Computed values

PbSnSSe [R3m], -1% (0001) biaxial strain by DFT-r2SCAN → strain energy E_s 1.468 meV per atom, ⟨σ_∥⟩ (tension positive) -0.837 GPa
InSnSb2 [R-3m] by PET-OMat-S (machine-learned potential) → lowest q = 0 optical phonon frequency ν_opt (minus sign if imaginary) 78.15 cm-1
NbAg4 [I4/m] by r²SCAN+SOC → average volume per atom 17 Å^3/atom
PtPbS [Pca21] by HLE17 → electronic density of states near the Fermi level (within about 0.4 eV) 0.235 states/eV per atom